r2SCAN meta-GGA run on BaSbF5 (Pbcm) finished: mean on site force constant (Ba) = 102 N/m, mean on site force constant (Sb) = 321 N/m, mean on site force constant (F) = 92 N/m
r2SCAN+U run on Ba2LuFeO6 (Fm-3m) finished: mean on site force constant (Ba) = 116 N/m, mean on site force constant (Lu) = 237 N/m, mean on site force constant (Fe) = 400 N/m, mean on site force constant (O) = 149 N/m
r2SCAN meta-GGA run on CsBO2 (R-3c) finished: mean on site force constant (Cs) = 40 N/m, mean on site force constant (B) = 635 N/m, mean on site force constant (O) = 368 N/m
r2SCAN meta-GGA run on Pd5InP (P4/mmm) finished: mean on site force constant (Pd) = 137 N/m, mean on site force constant (In) = 117 N/m, mean on site force constant (P) = 153 N/m
r2SCAN+rVV10 run on MgB (R-3m) finished: mean on site force constant (Mg) = 96 N/m, mean on site force constant (B) = 241 N/m
r2SCAN+rVV10 run on GaPSe3S (P1) finished: mean on site force constant (Ga) = 160 N/m, mean on site force constant (P) = 302 N/m, mean on site force constant (Se) = 135 N/m, mean on site force constant (S) = 153 N/m
r2SCAN meta-GGA run on Hf3Ni2Si3 (Cmcm) finished: mean on site force constant (Hf) = 189 N/m, mean on site force constant (Ni) = 149 N/m, mean on site force constant (Si) = 203 N/m
r2SCAN meta-GGA run on olivine-type Na2BeF4 finished: mean on site force constant (Na) = 66 N/m, mean on site force constant (Be) = 306 N/m, mean on site force constant (F) = 133 N/m
r2SCAN meta-GGA run on Na2C2O4N8·3H2O (C2) finished: mean on site force constant (Na) = 52 N/m, mean on site force constant (C) = 741 N/m, mean on site force constant (O) = 453 N/m, mean on site force constant (N) = 641 N/m, mean on site force constant (H) = 277 N/m
r2SCAN meta-GGA run on Ba2Mn2OSe2F2 (I4/mmm) finished: mean on site force constant (Ba) = 101 N/m, mean on site force constant (Mn) = 78 N/m, mean on site force constant (O) = 98 N/m, mean on site force constant (Se) = 79 N/m, mean on site force constant (F) = 63 N/m
r2SCAN meta-GGA run on Ca2PN3 (Cmce) finished: mean on site force constant (Ca) = 132 N/m, mean on site force constant (P) = 695 N/m, mean on site force constant (N) = 310 N/m
r2SCAN+rVV10 run on Hg2CdTe2Se (Cmc2_1) finished: mean on site force constant (Hg) = 63 N/m, mean on site force constant (Cd) = 79 N/m, mean on site force constant (Te) = 104 N/m, mean on site force constant (Se) = 108 N/m
r2SCAN meta-GGA run on W3Mo (Fm-3m) finished: mean on site force constant (W) = 289 N/m, mean on site force constant (Mo) = 279 N/m
r2SCAN meta-GGA run on RbNF6 (R-3) finished: mean on site force constant (Rb) = 32 N/m, mean on site force constant (N) = 315 N/m, mean on site force constant (F) = 151 N/m
r2SCAN meta-GGA run on YHfSbO6 (P-31c) finished: mean on site force constant (Y) = 176 N/m, mean on site force constant (Hf) = 377 N/m, mean on site force constant (Sb) = 599 N/m, mean on site force constant (O) = 215 N/m
r2SCAN meta-GGA run on SmNiGa2 (Cmmm) finished: mean on site force constant (Sm) = 89 N/m, mean on site force constant (Ni) = 131 N/m, mean on site force constant (Ga) = 115 N/m